Calculated properties

wurtzite aluminum nitride, Ge(Al), in the q = +1 charge state by DFT (r2SCAN) => d_Ge–N (3 nearest N) 1.88 Å, harmonic germanium–nitrogen stretch constant for the 3 closest nitrogen atoms 12.7 eV/Å², interatomic distance r(Ge–N) to the 4th closest N atom 1.89 Å, bond-stretching force constant k between Ge and its 4th closest N atom 11.9 eV/Å²